Computed values

Compound, Space group, Method, Result
Ni₂PtSc₃, P4/mmm, r²SCAN+rVV10, mean atomic volume 16.1 Å3/atom
LuCoF6, R-3, DFT-PBEsol, volumetric mass density 4.671 g/cm3; average distance from each atom to its closest neighbor 1.939 Å; unit cell dimension a 5.533 Å; c-axis length 13.99 Å; average Co-site bond length (6 nearest neighbors) 1.913 Å